DFT results

Task: estimate the ωB97M-V//ωB97X-D3(BJ) result for gaseous NiFCl (name: chlorofluoronickel).
Answer: spin multiplicity of the lowest electronic state 3

Task: estimate the ωB97M-V//ωB97X-D3(BJ) result for gaseous WS (name: tungsten monosulfide) (remark: a ground state's spin is unsure).
Answer: spin multiplicity of the lowest electronic state 3

Q: What does ωB97M-V//ωB97X-D3(BJ) give for gaseous SbI⁻ (anion of: antimony monoiodide)?
A: The spin multiplicity of the lowest electronic state is 2.

Q: What does ωB97M-V//ωB97X-D3(BJ) give for gaseous MoSF2 (name: difluorosulfidomolybdenum)?
A: The spin multiplicity of the lowest electronic state is 3.

Task: estimate the ωB97M-V//ωB97X-D3(BJ) result for gaseous Ir(CO)4⁻ (anion of: tetracarbonyliridium).
Answer: spin multiplicity of the lowest electronic state 1

Task: estimate the ωB97M-V//ωB97X-D3(BJ) result for gaseous RhI4⁺ (rearranged, cation of: rhodium tetraiodide) (remark: a ground state's spin is unsure).
Answer: spin multiplicity of the lowest electronic state 3

Q: What does ωB97M-V//ωB97X-D3(BJ) give for gaseous Ni(EtCp)(OH)⁻ (anion of: (ethylcyclopentadienyl)(hydroxo)nickel)?
A: The spin multiplicity of the lowest electronic state is 2.

Task: estimate the ωB97M-V//ωB97X-D3(BJ) result for gaseous Si(SiH3)Cl (name: chloro(silyl)silicon).
Answer: spin multiplicity of the lowest electronic state 1

Task: estimate the ωB97M-V//ωB97X-D3(BJ) result for gaseous Zr(NMe2)2 (name: bis(dimethylamido)zirconium) (remark: a ground state's spin is unsure; spin-contaminated).
Answer: spin multiplicity of the lowest electronic state 1

Task: estimate the ωB97M-V//ωB97X-D3(BJ) result for gaseous ClNO (name: nitrosyl chloride).
Answer: spin multiplicity of the lowest electronic state 1

Task: estimate the ωB97M-V//ωB97X-D3(BJ) result for gaseous MoCl3I⁺ (cation of: trichloroiodomolybdenum).
Answer: spin multiplicity of the lowest electronic state 2

Task: estimate the ωB97M-V//ωB97X-D3(BJ) result for gaseous ZrCl(OEt)⁺ (cation of: chloro(ethoxo)zirconium).
Answer: spin multiplicity of the lowest electronic state 2

Q: What does ωB97M-V//ωB97X-D3(BJ) give for gaseous NiO2 (name: nickel dioxide) (remark: a ground state's spin is unsure)?
A: The spin multiplicity of the lowest electronic state is 5.

Q: What does ωB97M-V//ωB97X-D3(BJ) give for gaseous V(NH2)⁺ (cation of: amidovanadium)?
A: The spin multiplicity of the lowest electronic state is 4.

Task: estimate the ωB97M-V//ωB97X-D3(BJ) result for gaseous MoOClI (name: chloroiodooxomolybdenum).
Answer: spin multiplicity of the lowest electronic state 3

Task: estimate the ωB97M-V//PBE0-D3(BJ) result for gaseous Ru(C6H6)(dmbd) (dmbd: 2,3-dimethylbutadiene).
Answer: ground-state spin multiplicity, M = 2S + 1 1